1. zircon-type O4SiZr, La-H pair (La_Zr–H_i), charge +2, spin 1, about C1 symmetry, nucleus: Zr with 8 O at 2.05 to 2.31 Å, 8.31 Å from the atom with the most spin: HSE06 (remark: the defect's images may have set the spin's place; the isotropic part is numerically unsure by about 3 MHz; the isotropic part lacks core polarization) zirconium-91 principal hyperfine coupling (smallest in magnitude) 4.82 MHz, intermediate-magnitude principal value of the ⁹¹Zr hyperfine tensor 5.29 MHz, A(⁹¹Zr) principal value (largest in magnitude) 5.71 MHz
2. the reaction Al(N(CH3)2)F2* → Al(N(CH3)2)F* + F* on Al/Ru-terminated RuAl(110): rev-vdW-DF2 (remark: this method missed its lab check) barrier height from the adsorbed reactant to the transition state 0.79 eV, apparent activation barrier, referenced to the gas-phase reactant -1.54 eV
3. gaseous Cu(OAc)2, name: bis(acetato)copper: G0W0@ωB97X-D3(BJ)//ωB97X-D3(BJ) (remark: not checked against measurements) E_B of occupied level 1 (numbered from the HOMO, degenerate levels grouped) 10.0 eV, E_B of occupied level 2 (numbered from the HOMO, degenerate levels grouped) 10.9 eV, E_B of occupied level 3 (numbered from the HOMO, degenerate levels grouped) 11.2 eV, E_B of occupied level 4 (numbered from the HOMO, degenerate levels grouped) 11.4 eV, E_B of occupied level 5 (numbered from the HOMO, degenerate levels grouped) 11.6 eV, E_B of occupied level 6 (numbered from the HOMO, degenerate levels grouped) 11.9 eV
4. Ru(0001) (clean surface), C atom (in C8H24N4Ta; bonded to 3 H and N; one of 8 alike) of reacted Ta(NMe2)5 (split into C8H24N4Ta (on Ru) and C2H6N (on Ru)), coverage 0.99 per nm²: RPBE ΔSCF on r2SCAN+rVV10 geometries (remark: not checked against measurements; other products may be lower) C 1s XPS chemical shift vs. C bonded to 3 H and N in gas-phase Ta[N(CH3)2]5 (adsorbate-free surface work function added) -0.11 eV
5. HfO4Zr (space group Pc, no. 7), Ga-Ta pair (Ga_Hf–Ta_Hf), polar orthorhombic phase, Hf and Zr in alternate (001) planes, charge -2: r2SCAN Bader partial charge q on one zirconium atom lying 3.0 Å from the defect center 2.60 e, average Bader charge of 2 O atoms 3.1 Å from the defect center -1.31 e, Bader partial charge q on one oxygen atom lying 3.5 Å from the defect center -1.32 e, Bader partial charge q on one oxygen atom lying 3.6 Å from the defect center -1.29 e, Bader partial charge q on one oxygen atom lying 3.7 Å from the defect center -1.31 e, Bader partial charge q on one oxygen atom lying 3.8 Å from the defect center -1.32 e
6. MgF2 bulk (space group P42/mnm), etch reaction MgF2(s) + CH3COOH(g) → MgF(CH3COO)(g) + HF(g): HSE06-D3(BJ)//r2SCAN+rVV10 (remark: only r2SCAN+rVV10 has a lab check's verdict) total reaction energy per atom removed 3.74 eV
7. HCHO adsorbed on the Ir(111) surface precovered with 7.8 × 10^14 CO/cm², 1.03 nm² cell: RPBE//rev-vdW-DF2 (remark: the same calculation in rev-vdW-DF2 missed its lab check on clean surfaces; the layer rearranges into a higher form than its reference, and a lower one may exist; an adsorbed state may be short-lived) shift in adsorption energy vs. the clean surface (positive if weaker) 0.70 eV
8. wurtzite GaN (space group P63mc, no. 186), Ca-Cd pair (Ca_Ga–Cd_Ga), net spin 0 μB at charge 0 and 1 μB at charge -1: HSE06 (remark: the spin is unsure; may be a broken-symmetry spin state) ΔQ in the one-dimensional configuration coordinate diagram (0/-1) 2.01 amu^½ Å, largest atom displacement on changing charge state, 0/-1 0.16 angstrom